Compound; Symmetry; Case; Theory; Remark; Result
HfRhGe (hafnium rhodium germanide); Pnma; at the r2SCAN equilibrium geometry, lattice constants ordered b < a < c; LAK; -; "specific Sharvin conductance, (001) plane 0.481 ×10¹⁵ S/m²; specific Sharvin conductance, (100) plane 0.379 ×10¹⁵ S/m²; specific Sharvin conductance, (010) plane 0.463 ×10¹⁵ S/m²; specific Sharvin conductance, (110) plane 0.445 ×10¹⁵ S/m²; specific Sharvin conductance, (101) plane 0.443 ×10¹⁵ S/m²; specific Sharvin conductance, (011) plane 0.480 ×10¹⁵ S/m²"
cyclo[CH(SiI)CHCHCHCH]* on Si-terminated C54-TiSi2(111); -; -; rev-vdW-DF2; "this method missed its lab check; some starts fell apart, so it may be short-lived"; E_f (vs. HI(g), SiH4(g), CH4(g), H2(g)) 4.33 eV
a-In–Ga–Zn–O with cation ratio In:Ga:Zn = 5:1:6; -; "Zn atom (bonded to 5 O; 3.92 Å from the defect) at an O vacancy holding one H (charge +1; as H on metal; the missing O was bonded to 1 In, 1 Ga and 2 Zn; nearest metals Ga at 1.8 Å, Zn at 2.0 Å, In at 2.1 Å, Zn at 2.7 Å and Zn at 3.0 Å)"; r2SCAN meta-GGA; "not checked against measurements; a learned potential made the glass; without the cell's charged background, about 0.2 eV higher per unit of positive charge; with the core hole its sign may differ"; "initial-state Zn 1s core-level shift (CLS) from the mean Zn binding energy in the defect-free film 0.25 eV; initial-state ΔBE(Zn 1s) vs. the same atom without the defect 0.14 eV"
gas-phase EI fragmentation pathway HfF4(PH3) + e⁻ → [HfF4]⁺ + PH3 + 2e⁻; -; -; r2SCAN-D4//ωB97X-D3(BJ); not checked against measurements; 0 K thermochemical threshold energy 14.13 eV
reaction Al(CH3CH(CH2)CH3)3* → Al(CH3CH(CH2)CH3)2* + CH3CH(CH2)CH3* on Al-terminated θ-CuAl2(001) precovered with 2.7 CH3CH(CH2)CH3 per nm²; -; 1.83 nm² surface supercell; RPBE//rev-vdW-DF2; "the layer rearranges into a higher form than its reference, and a lower one may exist; it may split as it lands; the search may have missed a lower arrangement of the layer; no saddle, as the path falls straight to the products; the reactant is unbound in this method, so this means little"; maximum energy along the proposed reaction path, relative to the adsorbed reactant 0.30 eV
gas-phase dissociative electron attachment e⁻ + InMeF2 → InF2⁻ + CH3; -; -; ωB97M-V//ωB97X-D3(BJ); not checked against measurements; 0 K thermochemical threshold energy -0.42 eV
pair of neutral P and Fe atoms in vacuum; -; lowest-lying state found, measured from the free-atom dissociation limit; scalar-relativistic r2SCAN; not checked against measurements; "V(r = 1.1 Å) 34.40 eV; V(r = 1.2 Å) 21.12 eV; V(r = 1.3 Å) 12.42 eV; V(r = 1.4 Å) 6.617 eV; V(r = 1.5 Å) 2.902 eV; V(r = 1.6 Å) 0.587 eV"
gas-phase oxidative addition of N2H4 to Pt(CH3)2 to form Pt(CH3)2(NH2)2; -; -; PW6B95-D3(BJ)//ωB97X-D3(BJ); "the same calculation in ωB97M-V missed its lab check on activation energies; spin-contaminated"; enthalpy change at 298 K from the separated reactants to the singlet activated complex of step 2 of 2 56.3 kJ/mol
added Be atom in a-SiO2; -; defect charge 0, energetically preferred site of each cell, arithmetic mean over cells; r2SCAN+rVV10 on r2SCAN geometries; "not checked against measurements; a learned potential made the glass"; "E_sol (ref. bulk Be) 0.22 eV; solution energy relative to a free beryllium atom -3.66 eV"
Cl on O's site in amorphous In-Ga-Zn oxide (In:Ga:Zn = 2:1:2); -; at an O site originally bonded to Zn at 1.88 Å, Ga at 2.07 Å, In at 2.16 Å, In at 2.34 Å; DD-PBE0; "a learned potential made the glass; not checked against measurements; one site in one model"; "ΔE_rxn of O vacancy filling (½Cl2 reference, charge 0 → +1, E_F = E_C, negative when favored) -1.39 eV; ΔE_rxn of O vacancy filling (½Cl2 reference, charge +2 → +1, E_F = E_C, negative when favored) -1.40 eV"
gas-phase dissociative ionization e⁻ + FeCpH(CO) → FeCp(CO) + H⁺ + 2 e⁻; -; -; B2GP-PLYP-D3(BJ)//ωB97X-D3(BJ); "not checked against measurements; spin-contaminated"; 0 K thermochemical threshold energy 16.19 eV
indium gallium zinc oxide; P2/m; Re-on-Ga substitution (ReGa), no cation disorder, lowest-energy defect geometry at each charge; HSE06 hybrid DFT; "the supercell may bias an open shell's anisotropy; not checked against measurements"; "P_min (q = +3, E_F at VBM), lowest principal value of the elastic dipole tensor P_ij (P > 0 for expansion) 9.3 eV; intermediate principal value of the force dipole tensor (elastic dipole, positive for dilation of the crystal) in the +3 charge state, E_F at the valence band top 13.2 eV; elastic dipole tensor, max. principal value (q = +3, E_F at VBM, > 0 for expansion) 23.1 eV"
the gas-phase reaction AlH2(acac) → AlH(acac) + H; -; acac: acetylacetonate; optB88-vdW//PBE0-D3(BJ); not checked against measurements; enthalpy change for the reaction at 298 K 342.9 kJ/mol
ZrO2; P42/nmc; interstitial Ni; r2SCAN with HSE06 band edges; "a lower state may be missing; less sure for a partly filled d or f shell; a charge may not be stable; the host's gap may be too narrow"; "charge-state transition level (+3/+2) referenced to the VBM 1.68 eV; charge-state transition level (+3/+2) under the CBM 4.03 eV"
IrSi; Pnma; O trapped at a vacancy of Ir, O next to 2 Si and 1 Ir, including the vacancy's formation, O taken from O2 gas, removed Ir referred to the pure element; PBEsol on rescaled r2SCAN geometries; not checked against measurements; "solution energy E_sol excluding zero-point energy -0.37 eV; heat of solution with the ZPE correction calculated in r2SCAN -0.33 eV"
Al(C2H5)3 on the Al/Ir-terminated (110) surface of IrAl; -; -; optB88-vdW//rev-vdW-DF2; "the same calculation in rev-vdW-DF2 missed its lab check; a bond is so stretched that an adsorbate may be little more than its pieces; some starts fell apart, so it may be short-lived"; "adsorption energy E_ads (negative = bound) -2.05 eV; ΔE_f (vs. Al(s), CH4(g), H2(g)) 2.15 eV"
InGaZnO4:Hf (R3m) at a doping concentration of 4.9×10²⁰ cm⁻³ (4% of Ga replaced); -; Ga and Zn on separate crystal planes, periodically arranged neutral dopants, cell fixed to the undoped r2SCAN one, spin-orbit interaction omitted; LAK on r2SCAN geometries; the same calculation in HSE06 missed its lab check; "m*_opt ∥ c (undoped host, rigid bands, same n) 0.361 m0; optical effective mass perpendicular to the c axis (undoped host, rigid bands, same electron concentration) 0.358 m0"
hexagonal La2O3; P-3m1; Y on La's site, net spin 0 μB at charge 0 and 1 μB at charge -1; DD-r2SCAN + one-dimensional multiphonon theory with HSE06 coupling; "from an extrapolated curve; such values missed their lab check badly, and real capture can be far faster"; electron capture cross section by direct multiphonon emission at 300 K for the defect in charge state 0 3.4e-15 cm²
a-SiO2 with a Si-CH3 coverage of 4.1 nm⁻²; -; reaction MoCl5 → MoCl4(CH3)* + Cl* (in which the surface's Si-C bond parts, with what it took from the surface in brackets), 1.45 nm² surface unit cell; HSE06-D3(BJ)//r2SCAN+rVV10 with a CCSD(T) cluster correction; "not checked against measurements; may include the release of crowding strain; one patch of a glass that a learned potential made; the slab may have a lower form"; final-state energy with products adsorbed, relative to reactants at infinite separation -0.77 eV
Si-substituted Pca2₁ HfO2, 3.12% of cation sites; -; unstressed, disorder represented by a single Hf31SiO64 quasirandom cell; HSE06 hybrid DFT; not checked against measurements; one third of the trace of the optical dielectric tensor 4.38
F⁺ elimination from GeFBr2⁺ in vacuum to yield GeBr2; -; -; ωB97M-V//ωB97X-D3(BJ); not checked against measurements; ΔE_diss(0 K) 12.10 eV
mono-H-terminated Si(111), one H per top-layer Si; -; etch step (*Si)SiCl3 + HCl(g) → *SiH + SiCl4(g) (HCl breaking the last Si-Si back bond), surface unit cell of 1.15 nm²; ωB97M-V//r2SCAN+rVV10 with a CCSD(T) cluster correction; r2SCAN+rVV10 missed its lab check on barriers; "E(TS) − E(adsorbed state) 2.47 eV; energy of the transition state relative to the isolated reactants 2.27 eV; E_TS − E_products(ads) 2.88 eV; effective activation energy E_a,eff (largest uphill climb from any state to a later one, desorption included) 2.47 eV"
single silicon atom on the (111) face of aluminum; -; -; RPBE; not checked against measurements; atomic adsorption energy with respect to the isolated atom (negative means binding) -3.751 eV
t-phase Hf0.5Zr0.5O2 (space group P42/nmc); -; film constrained in plane to the (101) net of the polar phase, biaxially strained by +3%, own lowest-energy orientation, alloy modeled by one Hf16Zr16O64 SQS; r2SCAN+rVV10; the tetragonal cell is distorted, and is tetragonal only on average; "average dynamical charge of Hf, Born (transverse) 5.21 e; average dynamical charge of Zr, Born (transverse) 5.31 e; average dynamical charge of O, Born (transverse) -2.63 e"